First-principles data

Q: What does r²SCAN give for Ta2Co [I4/mcm, #140] ((110) plane strained biaxially by +2%, remaining dimensions unchanged)?
A: The strain energy is 18.67 meV per atom and the average of the two in-plane principal stresses (tension taken as positive) is 9.309 GPa.

Q: What does SevenNet-0+D3(BJ) (machine-learned potential) give for GaAl3P4 [Pmm2, #25] (+1.5% biaxial strain parallel to (100))?
A: The strain energy is 3.704 meV per atom and the average of the two in-plane principal stresses (tension taken as positive) is 2.000 GPa.

Task: estimate the PET-OMat-S (machine-learned potential) result for MoAu4 [C2/m, #12] (-1% biaxial strain parallel to (010)).
Answer: strain energy 1.125 meV per atom and average of the two in-plane principal stresses (tension taken as positive) -1.092 GPa

Q: What does r²SCAN+D3(BJ) give for Ba5Ga5Sn [P-6m2, #187] (+3.6% biaxial strain parallel to (0001)) (remark: doubtful)?
A: The strain energy is 9.646 meV per atom.

Q: What does r²SCAN give for K6AsBi [P-6m2, #187] ((10-10) plane strained biaxially by +1%, remaining dimensions unchanged)?
A: The strain energy is 0.679 meV per atom and the average of the two in-plane principal stresses (tension taken as positive) is 0.294 GPa.

Q: What does r²SCAN give for RuAl3 [P6_3/mmc, #194] (-2% biaxial strain parallel to (11-20)) (remark: doubtful)?
A: The strain energy is 12.28 meV per atom.

Task: estimate the MACE-MPA-0 (machine-learned potential) result for CeCuHf2N4 [Cmcm, #63] (+0.8% biaxial strain parallel to (001)).
Answer: strain energy 1.874 meV per atom and average of the two in-plane principal stresses (tension taken as positive) 3.028 GPa

Task: estimate the PET-OMat-S (machine-learned potential) result for a sheet of WMoO6 (-0.8% biaxial strain in its plane).
Answer: strain energy 1.691 meV per atom and average in-plane stress (tensile positive) -1.906 N/m

Q: What does r²SCAN+D3(BJ) give for Mo2ReS4Se2 [Cm, #8] (-1.5% biaxial strain parallel to (001))?
A: The strain energy is 2.408 meV per atom and the average of the two in-plane principal stresses (tension taken as positive) is -1.317 GPa.

Q: What does r²SCAN give for Ca3SiO [Pnma, #62] (uniaxially strained by -2.25% along [100], zero transverse strain)?
A: The strain energy is 5.012 meV per atom and the uniaxial stress σ (positive in tension) is -3.304 GPa.

Task: estimate the rVV10 result for C6H4Br2O2S [Pc, #7] ((001) plane strained biaxially by +2%, remaining dimensions unchanged).
Answer: strain energy 0.859 meV per atom and average of the two in-plane principal stresses (tension taken as positive) 0.468 GPa

Task: estimate the PET-OMat-S (machine-learned potential) result for In2AlN2As [P3m1, #156] (-1% biaxial strain parallel to (0001)).
Answer: strain energy 1.445 meV per atom and average of the two in-plane principal stresses (tension taken as positive) -1.304 GPa

Task: estimate the r²SCAN result for In3GaAs2Sb2 [Pmm2, #25] (ε_[010] = +1%, uniaxial).
Answer: strain energy 0.719 meV per atom and uniaxial stress σ (positive in tension) 0.742 GPa

Task: estimate the PET-OMAD-S (machine-learned potential) result for Hf2W7 [P-3m1, #164] (-3% biaxial strain parallel to (0001)).
Answer: strain energy 31.99 meV per atom and average of the two in-plane principal stresses (tension taken as positive) -10.45 GPa

Task: estimate the HSE06 result for SrCu2GeSb2 [P-3m1, #164] (-2% biaxial strain parallel to (0001)).
Answer: strain energy 7.076 meV per atom and average of the two in-plane principal stresses (tension taken as positive) -2.397 GPa

Q: What does CHGNet 0.3.0 (machine-learned potential) give for MnFe2Si [Fm-3m] (-2% biaxial strain in the (001) plane)?
A: The strain energy is 1.606 meV per atom and the average of the two in-plane principal stresses (tension taken as positive) is -1.239 GPa.

Task: estimate the PET-MAD-S 1.6 (machine-learned potential) result for Ti2Mo2CN [Imm2, #44] (-4.5% biaxial strain parallel to (100)).
Answer: strain energy 67.36 meV per atom and average of the two in-plane principal stresses (tension taken as positive) -21.08 GPa

Q: What does GGA-PBEsol give for Ca2SnO4 [Pbam, #55] (+3% biaxial strain parallel to (100))?
A: The strain energy is 17.47 meV per atom and the average of the two in-plane principal stresses (tension taken as positive) is 7.060 GPa.

Q: What does MACE-MPA-0+D3(BJ) (machine-learned potential) give for C16H10ZnN4S4 [C2, #5] (+1% biaxial strain parallel to (010))?
A: The strain energy is 0.132 meV per atom and the average of the two in-plane principal stresses (tension taken as positive) is 0.177 GPa.

Task: estimate the GGA-PBEsol result for Zn4S2SeTe [P3m1, #156] (uniaxially strained by +2% along [0001], zero transverse strain).
Answer: strain energy 2.974 meV per atom and uniaxial stress σ (positive in tension) 2.485 GPa

Q: What does MACE-MPA-0 (machine-learned potential) give for Sc9Al3N2 [P-3m1, #164] (-1.5% biaxial strain parallel to (0001))?
A: The strain energy is 5.469 meV per atom and the average of the two in-plane principal stresses (tension taken as positive) is -3.199 GPa.

Task: estimate the HSE06 result for CuInSn6 [R-3, #148] (uniaxially strained by -3.6% along [1-100], zero transverse strain) (remark: doubtful).
Answer: strain energy 8.369 meV per atom

Task: estimate the GGA-PBEsol result for Ag12CuIn3 [P4/mmm, #123] (uniaxially strained by +2.4% along [110], zero transverse strain) (remark: doubtful).
Answer: strain energy 4.801 meV per atom

Task: estimate the PET-OMat-S (machine-learned potential) result for Fe2GaC [P-6m2, #187] (-3% biaxial strain parallel to (10-10)).
Answer: strain energy 17.67 meV per atom and average of the two in-plane principal stresses (tension taken as positive) -9.194 GPa